Simulation summary

reaction C2H6* → 2 CH3* on Al-terminated D023-ZrAl3(110) by r²SCAN+rVV10//rev-vdW-DF2 (remark: not checked against measurements) => reaction energy (each species adsorbed separately) 0.03 eV
the reaction MoCl5(g) + 9/4 Si2H6(g) → MoSi2(s) + 5/2 SiCl2(g) + 27/4 H2(g) by ωB97M(2) with measured sublimation enthalpies and rev-vdW-DF2's formation energy of the solid (remark: the same calculation in ωB97M-V missed its lab check) => reaction enthalpy at 298 K -2.99 eV